When orthorhombic CsTl₃Te₂ [Immm, #71] is calculated with r²SCAN+rVV10, the E_hull is 58 meV per atom, the E_coh per atom is 2.68 eV/atom, the crystallographic density Dx is 7.05 g/cc and the spin-orbit-corrected formation energy per atom is -0.502 eV/atom.

We ran DFT-r2SCAN on PtCuAu [I4mm] (remark: metallic, and in good metals electrons carry most of the heat) and found that its bulk modulus divided by modulus of rigidity is 4.01, its longitudinal acoustic velocity is 3.87 km/s, its shear wave velocity is 1.68 km/s, its Debye-averaged speed of sound is 1.89 km/s, its Debye temperature θD is 230 K and its amorphous limit of the lattice thermal conductivity is 0.67 W/(m·K).

We ran DFT-HSE06 on monoclinic Sn₂OF₂ [P2₁/m, #11] and found that its calculated Eg (direct) is 3.52 eV, its calculated band gap including spin-orbit coupling is 2.10 eV and its calculated SOC-corrected minimum direct gap is 3.51 eV.

We ran DFT-HSE06 on triclinic Gd₄Hf₃O₁₂ [P-1, #2] and found that its calculated band gap is 5.8 eV.

We ran r²SCAN+rVV10 on damaraite (Pb₃O₂(OH)Cl) and found that its hydrogen 1s occupation number per atom is 0.3, its centre of gravity of the occupied H 1s states with respect to the top of the valence band is -5.83 eV, its chlorine 3p occupation number per atom is 5.5 and its centre of gravity of the occupied Cl 3p states with respect to the top of the valence band is -1.96 eV.

When rhombohedral ordered Sr₀.₂₅Ca₀.₇₅Zn₂ [R3m, #160] is calculated with DFT-r2SCAN, the mean Bader basin volume V_Bader of Sr is 19.1 Å^3, the mean Bader basin volume V_Bader of Ca is 14.8 Å^3 and the mean Bader basin volume V_Bader of Zn is 22.5 Å^3.

We ran r²SCAN+rVV10 on tetragonal Fr₄HfS₄ [I-42m, #121] and found that its electric field gradient Vzz at S is -0.21 ×10²¹ V/m², its EFG asymmetry (S) is 0.25, its magnitude of CQ(S) is 0.360 MHz and its highest S NQR frequency is 0.182 MHz.

We ran DFT-r2SCAN on Sr2MgAg2 [C2/m] and found that its ΔEf is -0.2 eV/atom.